DFT-r2SCAN predicts that Cu3SrO4 (Cmmm) has a r.m.s. amplitude of vibration of strontium parallel to the a axis at 298 K of 0.086 angstrom, an rms displacement of Sr along the b axis at 298 K of 0.088 angstrom, a 298 K rms displacement ⟨u_c²⟩^(1/2) of strontium atoms of 0.087 angstrom, a r.m.s. amplitude of vibration of copper parallel to the a axis at 298 K of 0.063 angstrom, an rms displacement of Cu along the b axis at 298 K of 0.063 angstrom and a 298 K rms displacement ⟨u_c²⟩^(1/2) of copper atoms of 0.120 angstrom.
DFT-r2SCAN gives Zn2MgS3 (Imm2) a r.m.s. amplitude of vibration of sulfur parallel to the a axis at 298 K of 0.096 angstrom, an rms displacement of S along the b axis at 298 K of 0.095 angstrom and a 298 K rms displacement ⟨u_c²⟩^(1/2) of sulfur atoms of 0.095 angstrom.
r2SCAN+rVV10 predicts that MgSrBaTe3 (Pnma) has a r.m.s. amplitude of vibration of barium parallel to the a axis at 298 K of 0.119 angstrom, an rms displacement of Ba along the b axis at 298 K of 0.103 angstrom, a 298 K rms displacement ⟨u_c²⟩^(1/2) of barium atoms of 0.124 angstrom, a r.m.s. amplitude of vibration of strontium parallel to the a axis at 298 K of 0.146 angstrom, an rms displacement of Sr along the b axis at 298 K of 0.117 angstrom and a 298 K rms displacement ⟨u_c²⟩^(1/2) of strontium atoms of 0.119 angstrom.
DFT-r2SCAN gives strontium pyrovanadate (P-1) a r.m.s. amplitude of vibration of strontium parallel to the a axis at 298 K of 0.088 angstrom, an rms displacement of Sr along the b axis at 298 K of 0.102 angstrom, a 298 K rms displacement ⟨u_c²⟩^(1/2) of strontium atoms of 0.094 angstrom, a r.m.s. amplitude of vibration of vanadium parallel to the a axis at 298 K of 0.077 angstrom, an rms displacement of V along the b axis at 298 K of 0.080 angstrom and a 298 K rms displacement ⟨u_c²⟩^(1/2) of vanadium atoms of 0.078 angstrom.
r2SCAN+rVV10 predicts that Zn2Ba2As3 (C2/m) has a r.m.s. amplitude of vibration of arsenic parallel to the a axis at 298 K of 0.090 angstrom, an rms displacement of As along the b axis at 298 K of 0.097 angstrom and a 298 K rms displacement ⟨u_c²⟩^(1/2) of arsenic atoms of 0.090 angstrom.
DFT-r2SCAN predicts that stillwellite-type BaBAsO5 has a 298 K rms displacement ⟨u_c²⟩^(1/2) of oxygen atoms of 0.097 angstrom and an rms displacement of O perpendicular to c at 298 K of 0.121 angstrom.
DFT-r2SCAN gives CaBaGe (Pnma) a r.m.s. amplitude of vibration of barium parallel to the a axis at 298 K of 0.126 angstrom, an rms displacement of Ba along the b axis at 298 K of 0.131 angstrom, a 298 K rms displacement ⟨u_c²⟩^(1/2) of barium atoms of 0.129 angstrom, a r.m.s. amplitude of vibration of calcium parallel to the a axis at 298 K of 0.115 angstrom, an rms displacement of Ca along the b axis at 298 K of 0.112 angstrom and a 298 K rms displacement ⟨u_c²⟩^(1/2) of calcium atoms of 0.119 angstrom.
DFT-r2SCAN gives HfBaSi3O9 (P-6c2) a 298 K rms displacement ⟨u_c²⟩^(1/2) of barium atoms of 0.133 angstrom, an rms displacement of Ba perpendicular to c at 298 K of 0.096 angstrom, a 298 K rms displacement ⟨u_c²⟩^(1/2) of hafnium atoms of 0.062 angstrom, an rms displacement of Hf perpendicular to c at 298 K of 0.070 angstrom, a 298 K rms displacement ⟨u_c²⟩^(1/2) of silicon atoms of 0.071 angstrom and an rms displacement of Si perpendicular to c at 298 K of 0.066 angstrom.
DFT-r2SCAN gives Sr2CdZnO2S2 (P3m1) a 298 K rms displacement ⟨u_c²⟩^(1/2) of oxygen atoms of 0.096 angstrom, an rms displacement of O perpendicular to c at 298 K of 0.099 angstrom, a 298 K rms displacement ⟨u_c²⟩^(1/2) of sulfur atoms of 0.107 angstrom and an rms displacement of S perpendicular to c at 298 K of 0.094 angstrom.
DFT-r2SCAN gives magnesium carbonate (P321) a 298 K rms displacement ⟨u_c²⟩^(1/2) of magnesium atoms of 0.082 angstrom, an rms displacement of Mg perpendicular to c at 298 K of 0.076 angstrom, a 298 K rms displacement ⟨u_c²⟩^(1/2) of carbon atoms of 0.075 angstrom, an rms displacement of C perpendicular to c at 298 K of 0.069 angstrom, a 298 K rms displacement ⟨u_c²⟩^(1/2) of oxygen atoms of 0.096 angstrom and an rms displacement of O perpendicular to c at 298 K of 0.077 angstrom.
DFT-r2SCAN gives Sr-122 (I4/mmm) a 298 K rms displacement ⟨u_c²⟩^(1/2) of strontium atoms of 0.121 angstrom, an rms displacement of Sr perpendicular to c at 298 K of 0.101 angstrom, a 298 K rms displacement ⟨u_c²⟩^(1/2) of iron atoms of 0.102 angstrom, an rms displacement of Fe perpendicular to c at 298 K of 0.089 angstrom, a 298 K rms displacement ⟨u_c²⟩^(1/2) of arsenic atoms of 0.095 angstrom and an rms displacement of As perpendicular to c at 298 K of 0.092 angstrom.
DFT-r2SCAN predicts that Ba(IO3)2 (C2/c) has a r.m.s. amplitude of vibration of oxygen parallel to the a axis at 298 K of 0.135 angstrom, an rms displacement of O along the b axis at 298 K of 0.151 angstrom and a 298 K rms displacement ⟨u_c²⟩^(1/2) of oxygen atoms of 0.134 angstrom.
r2SCAN+rVV10 gives CuP4Se4I (Cmce) a r.m.s. amplitude of vibration of selenium parallel to the a axis at 298 K of 0.129 angstrom, an rms displacement of Se along the b axis at 298 K of 0.164 angstrom, a 298 K rms displacement ⟨u_c²⟩^(1/2) of selenium atoms of 0.145 angstrom, a r.m.s. amplitude of vibration of iodine parallel to the a axis at 298 K of 0.135 angstrom, an rms displacement of I along the b axis at 298 K of 0.148 angstrom and a 298 K rms displacement ⟨u_c²⟩^(1/2) of iodine atoms of 0.167 angstrom.
DFT-r2SCAN predicts that Er3GaS6 (Cmc21) has a r.m.s. amplitude of vibration of erbium parallel to the a axis at 298 K of 0.083 angstrom, an rms displacement of Er along the b axis at 298 K of 0.089 angstrom, a 298 K rms displacement ⟨u_c²⟩^(1/2) of erbium atoms of 0.084 angstrom, a r.m.s. amplitude of vibration of gallium parallel to the a axis at 298 K of 0.097 angstrom, an rms displacement of Ga along the b axis at 298 K of 0.089 angstrom and a 298 K rms displacement ⟨u_c²⟩^(1/2) of gallium atoms of 0.081 angstrom.
DFT-r2SCAN gives Cu3NbTeSe3 (R3m) a 298 K rms displacement ⟨u_c²⟩^(1/2) of copper atoms of 0.116 angstrom, an rms displacement of Cu perpendicular to c at 298 K of 0.120 angstrom, a 298 K rms displacement ⟨u_c²⟩^(1/2) of niobium atoms of 0.080 angstrom, an rms displacement of Nb perpendicular to c at 298 K of 0.082 angstrom, a 298 K rms displacement ⟨u_c²⟩^(1/2) of tellurium atoms of 0.088 angstrom and an rms displacement of Te perpendicular to c at 298 K of 0.107 angstrom.
DFT-r2SCAN gives hexagonal WSi2 (P6222) a 298 K rms displacement ⟨u_c²⟩^(1/2) of tungsten atoms of 0.048 angstrom, an rms displacement of W perpendicular to c at 298 K of 0.045 angstrom, a 298 K rms displacement ⟨u_c²⟩^(1/2) of silicon atoms of 0.060 angstrom and an rms displacement of Si perpendicular to c at 298 K of 0.060 angstrom.
r2SCAN+rVV10 gives C12H4F6 (C2/c) a r.m.s. amplitude of vibration of carbon parallel to the a axis at 298 K of 0.137 angstrom, an rms displacement of C along the b axis at 298 K of 0.158 angstrom, a 298 K rms displacement ⟨u_c²⟩^(1/2) of carbon atoms of 0.136 angstrom, a r.m.s. amplitude of vibration of hydrogen parallel to the a axis at 298 K of 0.209 angstrom, an rms displacement of H along the b axis at 298 K of 0.211 angstrom and a 298 K rms displacement ⟨u_c²⟩^(1/2) of hydrogen atoms of 0.204 angstrom.
DFT-r2SCAN predicts that MnNaSb (P4/nmm) has a 298 K rms displacement ⟨u_c²⟩^(1/2) of sodium atoms of 0.142 angstrom, an rms displacement of Na perpendicular to c at 298 K of 0.152 angstrom, a 298 K rms displacement ⟨u_c²⟩^(1/2) of manganese atoms of 0.111 angstrom, an rms displacement of Mn perpendicular to c at 298 K of 0.109 angstrom, a 298 K rms displacement ⟨u_c²⟩^(1/2) of antimony atoms of 0.106 angstrom and an rms displacement of Sb perpendicular to c at 298 K of 0.104 angstrom.
DFT-r2SCAN gives pseudowollastonite-type BaGeO3 (C2/c) a r.m.s. amplitude of vibration of oxygen parallel to the a axis at 298 K of 0.111 angstrom, an rms displacement of O along the b axis at 298 K of 0.111 angstrom and a 298 K rms displacement ⟨u_c²⟩^(1/2) of oxygen atoms of 0.104 angstrom.
r2SCAN+rVV10 gives InBa3S4Cl (I4/mcm) a 298 K rms displacement ⟨u_c²⟩^(1/2) of barium atoms of 0.124 angstrom, an rms displacement of Ba perpendicular to c at 298 K of 0.109 angstrom, a 298 K rms displacement ⟨u_c²⟩^(1/2) of indium atoms of 0.081 angstrom, an rms displacement of In perpendicular to c at 298 K of 0.103 angstrom, a 298 K rms displacement ⟨u_c²⟩^(1/2) of sulfur atoms of 0.104 angstrom and an rms displacement of S perpendicular to c at 298 K of 0.128 angstrom.
r2SCAN+rVV10 predicts that ZnInAlSe4 (I-4) has a 298 K rms displacement ⟨u_c²⟩^(1/2) of selenium atoms of 0.106 angstrom and an rms displacement of Se perpendicular to c at 298 K of 0.107 angstrom.
DFT-r2SCAN gives CaRhRuO6 (P-31c) a 298 K rms displacement ⟨u_c²⟩^(1/2) of calcium atoms of 0.085 angstrom, an rms displacement of Ca perpendicular to c at 298 K of 0.096 angstrom, a 298 K rms displacement ⟨u_c²⟩^(1/2) of rhodium atoms of 0.080 angstrom, an rms displacement of Rh perpendicular to c at 298 K of 0.076 angstrom, a 298 K rms displacement ⟨u_c²⟩^(1/2) of ruthenium atoms of 0.085 angstrom and an rms displacement of Ru perpendicular to c at 298 K of 0.072 angstrom.
DFT-r2SCAN gives RbBa2N15 (P2/c) a r.m.s. amplitude of vibration of rubidium parallel to the a axis at 298 K of 0.193 angstrom, an rms displacement of Rb along the b axis at 298 K of 0.143 angstrom, a 298 K rms displacement ⟨u_c²⟩^(1/2) of rubidium atoms of 0.170 angstrom, a r.m.s. amplitude of vibration of barium parallel to the a axis at 298 K of 0.118 angstrom, an rms displacement of Ba along the b axis at 298 K of 0.120 angstrom and a 298 K rms displacement ⟨u_c²⟩^(1/2) of barium atoms of 0.110 angstrom.
DFT-r2SCAN predicts that CrSmS3 (Pnma) has a r.m.s. amplitude of vibration of samarium parallel to the a axis at 298 K of 0.088 angstrom, an rms displacement of Sm along the b axis at 298 K of 0.066 angstrom, a 298 K rms displacement ⟨u_c²⟩^(1/2) of samarium atoms of 0.080 angstrom, a r.m.s. amplitude of vibration of chromium parallel to the a axis at 298 K of 0.074 angstrom, an rms displacement of Cr along the b axis at 298 K of 0.071 angstrom and a 298 K rms displacement ⟨u_c²⟩^(1/2) of chromium atoms of 0.070 angstrom.